Simulation summary

molecular O2 trapped interstitially in an amorphous In/Ga/Zn oxide, In:Ga:Zn = 1:3:6, void-adjacent site, q = 0 geometry: triplet O2, no metal bond on one O, d(O–Zn) = 2.43 Å for the other, E_F = E_CBM, referenced to gas-phase O2; DFT-r2SCAN (remark: a learned potential made the glass; not checked against measurements, and a related check on crystals missed; without dispersion; one site in one model); formation energy (charge 0): 0.67 eV; formation energy (charge -1): 0.30 eV; formation energy (charge -2): 0.04 eV
CH2C/Ir(111) adsorption system; RPBE//rev-vdW-DF2 (remark: the same calculation in rev-vdW-DF2 missed its lab check); formation energy (against CH4(g) and H2(g)): 2.09 eV
interstitial H near the interfaces of ZrO2 over SiO2 on Si(001), 1.0 Å into the Si from interface 1, the upper (001) face of Si against SiO2, bonded to 2 Si at charge +1, bonded to 1 Zr at charge -1, Fermi level at the VBM of Si, against H2 molecules; DFT-r2SCAN (remark: one site in one model; a lower state of another sort isn't counted; not checked against measurements); formation energy (charge 0): 1.51 eV
fluorine substituting for oxygen in amorphous gallium zinc oxide with Ga:Zn = 2:1, O position with first-shell Ga at 1.85, 1.92 Å and Zn at 2.20, 2.24 Å in the undefected host, E_F at the CB minimum, (1/2)F2 and (1/2)O2 as energy references; HSE06 (relaxed in HSE06) (remark: a learned potential made the glass; not checked against measurements; one site in one model; may include the glass's own relaxation; includes a lasting rearrangement of the glass); formation energy (charge -1): 1.21 eV
atomic H coadsorbed with 7.0 preadsorbed SiCl per nm² on Rh(111), surface cell area 1.01 nm²; rev-vdW-DF2 (remark: this method missed its lab check on clean surfaces); formation energy (against H2(g)): -0.47 eV; change in adsorption energy from the clean surface (positive if weaker): 0.05 eV
one Cl atom replacing one O atom in amorphous In-Ga-Zn oxide (In:Ga:Zn atomic ratio 10:1:1), site average, E_F at the conduction-band edge, referenced to ½Cl2 and ½O2; HSE06 (relaxed in HSE06) (remark: a learned potential made the glass; not checked against measurements; some sites trap no further electrons); formation energy (charge +1): 1.44 eV
one added water molecule (whole or as two hydroxyls) in amorphous InGaZnO4 of low density (5.53 g/cm³), at a site beside a void where it rests at charge 0 as two hydroxyls, with O bonded to In at 2.14 Å, In at 2.21 Å, In at 2.26 Å, and O bonded to In at 2.14 Å, In at 2.20 Å, Fermi level at the conduction band minimum, against water vapour; HISS (remark: a learned potential made the glass; not checked against measurements, and a related check on crystals missed; without dispersion; one site in one model); formation energy (charge 0): -1.43 eV
SiH3* on (CH3)3CN-precovered Mo(110), 1.7 (CH3)3CN nm⁻², surface cell area 1.75 nm²; rev-vdW-DF2 (remark: this method missed its lab check on clean surfaces; an adsorbed state may be short-lived); formation energy (against SiH4(g) and H2(g)): -2.20 eV
Ru(C2H5)F4 adsorbed on Al-terminated RuAl(100); r2SCAN+rVV10//rev-vdW-DF2 (remark: the same calculation in rev-vdW-DF2 missed its lab check); formation energy (against Ru(s), CH4(g), HF(g) and H2(g)): -3.82 eV
one absorbed water molecule (undissociated or split into a hydroxyl pair) in an amorphous oxide with cation ratio In:Ga:Zn = 4:1:1, at a site beside a void where it rests at charge 0 as two hydroxyls, with O bonded to In at 2.17 Å, In at 2.22 Å, In at 2.26 Å, and O bonded to In at 2.24 Å, In at 2.24 Å, Fermi level at the conduction band minimum, against water vapour; DFT-r2SCAN (remark: a learned potential made the glass; not checked against measurements, and a related check on crystals missed; without dispersion; one site in one model; includes a lasting rearrangement of the glass); formation energy (charge 0): -1.65 eV
N on O's site in amorphous In-Zn oxide (In:Zn = 2:1), at an O site originally bonded to Zn at 1.90 Å, In at 2.05 Å, In at 2.08 Å, Fermi level at the conduction band minimum, against ½N2 and ½O2; DD-PBE0 (remark: a learned potential made the glass; not checked against measurements, and a related check on crystals missed; one site in one model; includes a lasting rearrangement of the glass); formation energy (charge -1): 3.58 eV
WO(OH)* on Si-terminated t-WSi2(112); rev-vdW-DF2 (remark: this method missed its lab check; some starts fell apart, so it may be short-lived); formation energy (against W(s), H2O(g) and H2(g)): -1.55 eV
cobalt disilicide [Fm-3m], neutral silicon vacancy, chemical potentials bounded by the elemental phases or spontaneous vacancy formation, competing compounds not considered; PBEsol on r2SCAN geometries (remark: not checked against measurements); formation energy (Co-rich): 1.71 eV; formation energy (Si-rich): 2.58 eV
interstitial oxygen in amorphous indium gallium zinc oxide (In:Ga:Zn = 2:1:3), at a site where it rests at charge 0 as a peroxide ion, with O bonded to Ga at 1.91 Å, In at 2.38 Å, and O bonded to Zn at 2.01 Å, Zn at 2.02 Å, Zn at 2.15 Å, Fermi level at the conduction band minimum, against ½O2; HISS (remark: a learned potential made the glass; not checked against measurements, and a related check on crystals missed; one site in one model; includes a lasting rearrangement of the glass); formation energy (charge -2): -1.64 eV
CH3CHCH* on Al-terminated Al3Ti(110); optB88-vdW//rev-vdW-DF2 (remark: the same calculation in rev-vdW-DF2 missed its lab check); formation energy (against CH4(g) and H2(g)): 2.60 eV
CNH2 adsorbed on Ru(10-11); rev-vdW-DF2 (remark: this method missed its lab check); formation energy (against CH4(g), NH3(g) and H2(g)): 0.24 eV
cyclo[C(CCH2)CCHCHCH] adsorbed on Ru/Si-terminated CsCl-type RuSi(110); r2SCAN+rVV10//rev-vdW-DF2 (remark: the same calculation in rev-vdW-DF2 missed its lab check); formation energy (against CH4(g) and H2(g)): 8.71 eV
H interstitial near the amorphous Al2O3/amorphous InGa3Zn2O8 interface, amorphous InGa3Zn2O8 layer, 0.6 Å away from interface 1, bonded to 1 oxygen when the charge is +1 and to 1 zinc when it is -1, Fermi level at the top of the valence band of amorphous InGa3Zn2O8, with respect to H2 molecules; HISS (remark: one site in one model; not checked against measurements); formation energy (charge +1): -3.80 eV; formation energy (charge 0): 2.37 eV; formation energy (charge -1): 4.59 eV
Ta(CH3OH)(CH3O)2N adsorbed on (10-11)-oriented ε-TaN terminated by nitrogen atoms; optB88-vdW//rev-vdW-DF2 (remark: the same calculation in rev-vdW-DF2 missed its lab check); formation energy (against Ta(s), CH4(g), H2O(g), NH3(g) and H2(g)): -3.14 eV
one F atom replacing one O atom in amorphous In-Ga-Zn oxide (In:Ga:Zn atomic ratio 3:1:2), O site, original bond lengths 1.90 Å (Ga), 2.04 Å (In), 2.20 Å (In), Fermi energy at the CBM, relative to ½F2 and ½O2; DFT-r2SCAN (remark: a learned potential made the glass; not checked against measurements; one site in one model; in a larger cell the conduction band may take its electrons); formation energy (charge -1): 0.54 eV
SiH2F adsorbed on CoSi(100) exposing both Co and Si atoms; optB88-vdW//rev-vdW-DF2 (remark: the same calculation in rev-vdW-DF2 missed its lab check); formation energy (against HF(g), SiH4(g) and H2(g)): -2.31 eV
SiClF2* on Si-terminated Mo5Si3(110); rev-vdW-DF2 (remark: this method missed its lab check); formation energy (against HF(g), SiH4(g), HCl(g) and H2(g)): -4.30 eV
Al(C2H5) adsorbed on Al/Rh-terminated RhAl(110); optB88-vdW//rev-vdW-DF2 (remark: the same calculation in rev-vdW-DF2 missed its lab check); formation energy (against Al(s), CH4(g) and H2(g)): -0.31 eV
an O vacancy near the interface of HfO2/SiO2 on Si(001), 0.5 Å into the amorphous SiO2 from interface 2, the first interface of SiO2 with HfO2, at a site bonded to 2 Hf + 1 Si, Fermi level at the VBM of Si, against O2 molecules; HISS (remark: one site in one model; a nearby site is lower; a lower state of another sort isn't counted; not checked against measurements); formation energy (charge +1): 5.68 eV